First-principles data

With LAK on r2SCAN geometries, we obtain for an In atom (neighbours O at 2.04, 2.08, 2.14, 2.15 and 2.31 Å; nearest metal Ga at 2.97 Å; 2.53 Å from the defect) at an O vacancy holding two H (charge +1; as two H on metals; the missing O was bonded to 2 In, 1 Ga and 1 Zn; nearest metals Ga at 2.1 Å, In at 2.2 Å, Zn at 2.3 Å, In at 2.5 Å and Zn at 3.2 Å) in am-InGaZnO4 (remark: a learned potential made the glass; the structure isn't a minimum in HSE06; this form is never the stable one in HSE06) an atomic s spin population ρs in the PAW sphere of -0.002 electrons, a p-orbital spin population in the atom's PAW sphere of -0.002 electrons and a d spin density integrated over the atom's PAW sphere of 0.000 electrons.